First-principles data

BEEF-vdW gives a NbW4(1 0 0) slab [No. 12] (19.4 Å thick layer) a vacuum work function of 4.6 eV.
HSE12 gives a TiCu2(10-10) slab [No. 194] (8.3 Å thick layer) a vacuum work function of 3.6 eV.
r2SCAN+rVV10 gives the (001) surface of SrLaAu3 [Cmcm] (4.6 Å film) a vacuum work function of 3.5 eV.
HISS predicts that an AgCu(1 0 1) slab [No. 129] (8.3 Å thick layer) has a vacuum work function of 4.2 eV.
r2SCAN predicts that an Y2FeNiGe4(0 1 0) slab [No. 38] (8.2 Å thick layer) (remark: doubtful: the cells may differ in a second way, such as a distortion that only some of them made, so their differences needn't come from the stated change) has a vacuum work function of 3.9 eV.
HSE12s gives a TiVRuSn(1 1 0) slab [No. 216] (4.4 Å thick layer) a vacuum work function of 4.4 eV.
r2SCAN+SOC predicts that a Ca2BiAs(1 1 0) slab [No. 123] (10.0 Å thick layer) has a vacuum work function of 3.8 eV.
PBEsol predicts that an Ag2AsS3(0 1 0) slab [No. 44] (5.7 Å thick layer) has a vacuum work function of 5.4 eV.
r2SCAN+rVV10 predicts that a Ti2WNi(1 1 0) slab [No. 123] (10.9 Å thick layer) has a vacuum work function of 4.5 eV.
r2SCAN-L predicts that a film with its surfaces parallel to the (10-11) planes of Pt2PdIn4 (slab thickness of about 7 Å, indexed in the ordered cell, In atoms nearest the surface replaced with Ga) has a vacuum work function of 4.4 eV.
HSE06 gives an Y2CuGa(1 1 0) slab [No. 225] (9.9 Å thick layer) a vacuum work function of 3.5 eV.
HSE06 predicts that a La2NiSn4(1 1 0) slab [No. 38] (4.8 Å thick layer) has a vacuum work function of 3.5 eV.